Computed values

formula & space group & system & theory & remark & bulk modulus [GPa] \\
\hline
trigonal KCdBiBr$_6$ & P312, #149 & - & PET-OMAD-S (machine-learned potential) & - & 12 \\
VTiAs2 & Pmc21 & - & r2SCAN & - & 124 \\
tetragonal Y$_2$TaNbPb$_2$ & P$\bar{4}$m2, #115 & - & HSE06 & - & 96 \\
orthorhombic VAl$_2$Fe & Cccm, #66 & - & SevenNet-0 (machine-learned potential) & doubtful: it relaxed to a cell whose proportions differ from the given one's by over 8% & 151 \\
tetragonal Zr$_4$CuIn$_3$ & P4/mmm, #123 & - & PBEsol & - & 109 \\
orthorhombic MoCo$_5$ & Cmmm, #65 & fixed FeCo$_5$ cell & r2SCAN & - & 252 \\
tetragonal MgPd$_6$Ga & P4/mmm, #123 & - & PBEsol & - & 168 \\
monoclinic B$_4$NP$_2$As & Pm, #6 & - & GFN1-xTB (tight binding) & - & 187 \\
monoclinic CdSbSe$_2$Cl & C2/m, #12 & - & MACE-MPA-0 (machine-learned potential) & - & 15 \\
tetragonal Pt$_4$Cd$_3$Al & I4/mmm, #139 & - & HSE06 & - & 163 \\
VCuZn2 & P4/mmm & - & N12 & not the ground state & 113 \\
tetragonal Mg$_3$ZnN$_2$O & P4/mmm, #123 & - & CHGNet 0.3.0 (machine-learned potential) & - & 97 \\